At the DFT (r2SCAN) level, WNb₅C₃N₃ in P3m1, #156 shows an ab-plane electron-phonon resistivity at 300 K of 25.38 uOhm cm, a c-axis electron-phonon resistivity at 300 K of 67.59 uOhm cm, a λe-ph of 0.390 and an electron MFP at 300 K of 6.106 nm.